First-principles data

monoclinic HfO2 (space group P21/c), Re on Hf's site, net spin 0 μB at charge +3 and 1 μB at charge +2 by DD-r2SCAN (remark: the host also self-traps holes; such values missed their lab check) => vertical emission energy for radiative hole capture at charge state +2 0.61 eV, E_opt (vertical), hole photoionization to the valence band from charge +3 2.47 eV